Simulation summary

Task: estimate the r2SCAN result for C3 Ca3 Se1 (P1) (600 K).
Answer: lattice thermal conductivity κL 1.5 W/(m·K), lattice thermal conductivity κl in the absence of isotopic disorder 1.6 W/(m·K), lattice thermal conductivity at a crystallite size of 100 nm 1.4 W/(m·K), lattice component of thermal diffusivity 0.75 mm²/s, CV 2.07 MJ/(m³ K) and anharmonic phonon line width in % of frequency (heat-capacity-weighted average) 7.0

Q: What does r²SCAN+rVV10 give for Ge1 S2 Se2 Sr2 (Ama2)?
A: The mass-specific isochoric heat capacity at 298 K is 0.347 J/(g K).